Computed values

Compound & System & Theory & Remark & Interatomic distance from Si averaged over its first nearest neighbors (1NN) [Å] & off-centre displacement of silicon [Å] & Mean undoped-host bond length at the substitution site [Å] \\
\hline
silicon-doped AlAs (F-43m) with a dopant concentration of 3.4×10²⁰ atoms/cm³ (1.56% of the aluminum replaced) & neutral impurities periodically arranged on sites of -43m symmetry, cell dimensions from r2SCAN for the undoped crystal & r²SCAN & not checked against measurements & 2.407 & 0.00 & 2.459 \\